DFT results

## Mo(CH2CHCH2)Cp(CO)2 adsorbed on Mo(110) precovered with 4.6 O per nm², 1.75 nm² cell
optB88-vdW//rev-vdW-DF2 results
remark: the same calculation in rev-vdW-DF2 missed its lab check on clean surfaces; it may split as it lands
adsorption energy relative to that on the clean surface (positive = destabilized): 0.54 eV

## SiH3Cl/NiSi(111) (Ni/Si termination, Cp precoverage 1.9 nm⁻²), A = 1.54 nm²
r2SCAN+rVV10//rev-vdW-DF2 results
remark: the same calculation in rev-vdW-DF2 missed its lab check on clean surfaces; an adsorbed state may be short-lived; the clean surface's cell may differ in width
adsorption energy relative to that on the clean surface (positive = destabilized): -0.08 eV

## adsorbed Ru(PF3) on Ru(0001) with preadsorbed P at 5.9 atoms/nm², A = 1.02 nm²
RPBE//rev-vdW-DF2 results
remark: the same calculation in rev-vdW-DF2 missed its lab check on clean surfaces; the surface itself rearranges; a bond is so stretched that an adsorbate may be little more than its pieces; a ligand is bound by another atom than usual
adsorption energy relative to that on the clean surface (positive = destabilized): -1.17 eV

## atomic O adsorbed on Ir(111) precovered with 1.2 (MeCp) per nm², 1.61 nm² cell
rev-vdW-DF2 results
remark: this method missed its lab check on clean surfaces; the clean surface's cell may differ in width
adsorption energy relative to that on the clean surface (positive = destabilized): -0.01 eV

## Al(CH3)3 adsorbed on Al-terminated θ-CuAl2(001) precovered with 2.2 acac per nm², 1.83 nm² cell, acac: acetylacetonate
optB88-vdW//rev-vdW-DF2 results
remark: the same calculation in rev-vdW-DF2 missed its lab check on clean surfaces; the layer has a lower arrangement that the search missed; the clean surface's cell may differ in width; it binds differently on the clean surface
adsorption energy relative to that on the clean surface (positive = destabilized): 0.40 eV

## adsorbed H2 on Rh(111) with preadsorbed O at 9.9 atoms/nm², A = 1.01 nm²
r2SCAN+rVV10//rev-vdW-DF2 results
remark: the same calculation in rev-vdW-DF2 missed its lab check on clean surfaces; it may split as it lands; the search may have missed a lower arrangement of the layer; the slab's lower magnetic state isn't used; it binds differently on the clean surface
adsorption energy relative to that on the clean surface (positive = destabilized): 0.57 eV

## SiH2Cl2(ads) on (Co,Si)-terminated CoSi(100) with preadsorbed Co (20.5 nm⁻²), A = 1.17 nm²
rev-vdW-DF2 results
remark: this method missed its lab check on clean surfaces; it may split as it lands; an adsorbed state may be short-lived; it binds differently on the clean surface
adsorption energy relative to that on the clean surface (positive = destabilized): 0.99 eV

## Al(C2H5)3 on the Al/Ni-terminated (110) surface of NiAl at an initial Cl coverage of 6.4 atoms nm⁻², A = 0.94 nm²
rev-vdW-DF2 results
remark: this method missed its lab check on clean surfaces; the layer rearranges into a higher form than its reference, and a lower one may exist; it may split as it lands; the search may have missed a lower arrangement of the layer; it binds differently on the clean surface
adsorption energy relative to that on the clean surface (positive = destabilized): 0.43 eV